With PBEsol on rescaled r²SCAN geometries, we obtain for Ti (P63/mmc) (remark: not checked against measurements) a ballistic conductance per cross-sectional area of the bulk crystal for [2-1-10] transport at 300 K of 0.653 ×10¹⁵ S/m². With r²SCAN, we obtain for AlSc (Pm-3m, #221) (remark: not checked against measurements) a ballistic conductance per cross-sectional area of the bulk crystal for [1-21] transport at 300 K of 0.382 ×10¹⁵ S/m². With PBEsol on rescaled r²SCAN geometries, we obtain for platinum dialuminide (Fm-3m, #225) (remark: not checked against measurements) a ballistic conductance per cross-sectional area of the bulk crystal for [001] transport at 300 K of 0.922 ×10¹⁵ S/m². Calculations on tantalum carbide (Fm-3m, #225) with r²SCAN (remark: not checked against measurements) yield a ballistic conductance per cross-sectional area of the bulk crystal for [001] transport at 300 K of 0.941 ×10¹⁵ S/m².